cubic Ti-Cr compound TiCr$_{2}$ in Fd$\bar{3}$m, Ge at infinite dilution by DFT-r2SCAN => heat of solution of Ge -0.88 eV, heat of solution of Ge at saturation 1.13 eV, change of volume by one atom of Ge 2.8 Å³
cubic Ga$_{4}$BiAs$_{3}$ (gallium bismuth arsenide) in P$\bar{4}$3m by HSE06+D3 => calculated least direct gap 0.45 eV, calculated band gap with spin-orbit coupling 0.11 eV, density 6.17 g/cm³, energy above competing phases 60 meV/atom